We ran vdW-DF2 on CdHg4S5 [#82] and found that its theoretical E_gap is 0.00 eV.
When CdHg2Zn2S5 [#160] (at 8 GPa) is calculated with M06, the theoretical E_gap is 2.26 eV.
When C16H4Cl4N4 [#2] (+1% biaxial strain in the (010) plane) is calculated with HSE06+D3(BJ), the theoretical E_gap is 2.25 eV.
When In2Si2O7 [Fd-3m] (at 5 GPa) is calculated with HSE06, the theoretical E_gap is 3.95 eV.
We ran HSE06 on Pd4S [#114] and found that its theoretical E_gap is 0.00 eV.
We ran evGW0@PBEsol on Li8ZrSnO8 [#38] and found that its theoretical E_gap is 5.86 eV.
We ran r2SCAN on Cu3NO3Se [#161] and found that its theoretical E_gap is 0.90 eV.
We ran r2SCAN+SOC on FrK2AgAu2Sb2 [#12] and found that its theoretical E_gap is 0.99 eV.
When Hg3MgS2Se2 [Cmm2] is calculated with PBEsol (remark: doubtful: the gap is so narrow that the bands may be crossed or inverted), the theoretical E_gap is 0.10 eV.
When MgY2SiO6 [R-3] is calculated with HSE06, the theoretical E_gap is 6.92 eV.
We ran HSE06 on CdGa4As4Se [#160] and found that its theoretical E_gap is 1.17 eV.
When Al2Ga2BP5 [#160] (R3m order with 0% unlike pairs) is calculated with GW (G0W0 from r2SCAN), the theoretical E_gap is 1.60 eV.
When TaPd6Al [#123] (+2% uniaxial strain along [001]) is calculated with HSE12s, the theoretical E_gap is 0.00 eV.
When Pd5AuSn3 [#193] (at 7.5 GPa) is calculated with HSE12, the theoretical E_gap is 0.00 eV.
We ran r2SCAN+SOC on YHf3N4 [#194] and found that its theoretical E_gap is 0.00 eV.
When Bi4SSeTe4 [R3m] (-2% uniaxial strain along [11-20]) is calculated with HSE06, the theoretical E_gap is 0.51 eV.